First-principles data

DFT-HSE06 run on Sn_Te in free-standing monolayer 2H-MoTe2 (remark: such sites, shapes and spins missed their lab check) finished: minimum Sn–Mo distance for defect charge -1 = 2.74 Å, q_Bader(Sn), charge state -1 = 0.17 e, total magnetic moment (spin only) in charge state -2 = 0.0 μB, minimum Sn–Mo distance for defect charge -2 = 2.86 Å, q_Bader(Sn), charge state -2 = 0.08 e